Computed values

hexagonal CsNiF3 (space group P6_3/mmc, #194), no spin; r2SCAN+rVV10; relative energy E_rel (FM-initialized state taken as zero): 2135 meV per Ni atom
PdPtNi6 (space group P-6m2), no spin; r2SCAN (remark: doubtful: it includes the strain energy of another functional's geometry); relative energy E_rel (FM-initialized state taken as zero): 113.9 meV per Ni atom
Ag2NiGeSe4 (space group I-4, #82), spins alternating (110) planes; LDA (remark: doubtful: it includes the strain energy of another functional's geometry); relative energy E_rel (FM-initialized state taken as zero): -8.89 meV per Ni atom
Pt7Ni (space group Fm-3m), no spin; LDA (remark: doubtful: it includes the strain energy of another functional's geometry); relative energy E_rel (FM-initialized state taken as zero): 30.86 meV per Ni atom
K2NiPbO4 (space group P2/m), spins alternating (100) planes; HSE06 (remark: doubtful: it includes the strain energy of another functional's geometry); relative energy E_rel (FM-initialized state taken as zero): -1.47 meV per Ni atom
Rb2LiNiF6 (space group Fm-3m, #225), spins alternating (111) planes; r2SCAN-L (remark: doubtful: it includes the strain energy of another functional's geometry); relative energy E_rel (FM-initialized state taken as zero): 19.50 meV per Ni atom
Sr2NiO2Cl2 (space group I4/mmm, #139), no spin; r2SCAN (remark: doubtful: it includes the strain energy of another functional's geometry); relative energy E_rel (FM-initialized state taken as zero): 63.78 meV per Ni atom
InNi4 (space group Immm), no spin; BLYP (remark: doubtful: it includes the strain energy of another functional's geometry); relative energy E_rel (FM-initialized state taken as zero): 19.80 meV per Ni atom
MgNi8 (space group I4/mmm), no spin; r2SCAN (remark: doubtful: it includes the strain energy of another functional's geometry); relative energy E_rel (FM-initialized state taken as zero): 66.97 meV per Ni atom
Pt4NiGa (space group Cmmm, #65), spins alternating (001) planes; r2SCAN (remark: doubtful: it includes the strain energy of another functional's geometry); relative energy E_rel (FM-initialized state taken as zero): 58.47 meV per Ni atom
Ni6AgAu (space group P4/mmm, #123), no spin; WC (remark: doubtful: it includes the strain energy of another functional's geometry); relative energy E_rel (FM-initialized state taken as zero): 36.31 meV per Ni atom
Rb2NiF5 (space group P4/mmm, #123), no spin; OFR2 (remark: doubtful: it includes the strain energy of another functional's geometry); relative energy E_rel (FM-initialized state taken as zero): -7.14 meV per Ni atom
HfTaNb2Ni4Si8 (space group I4mm), no spin; r2SCAN (remark: doubtful: it includes the strain energy of another functional's geometry); relative energy E_rel (FM-initialized state taken as zero): 31.65 meV per Ni atom
NiO (space group Fm-3m, #225), spins alternating (111) planes; LDA (remark: doubtful: it includes the strain energy of another functional's geometry); relative energy E_rel (FM-initialized state taken as zero): -134.9 meV per Ni atom
PtNi3 (space group I4/mmm, #139), no spin; SCAN+rVV10 (remark: doubtful: it includes the strain energy of another functional's geometry); relative energy E_rel (FM-initialized state taken as zero): 126.1 meV per Ni atom
MgPt2Ni (space group P4/mmm, #123), spins alternating (001) planes; mBEEF (remark: doubtful: it includes the strain energy of another functional's geometry); relative energy E_rel (FM-initialized state taken as zero): 9.12 meV per Ni atom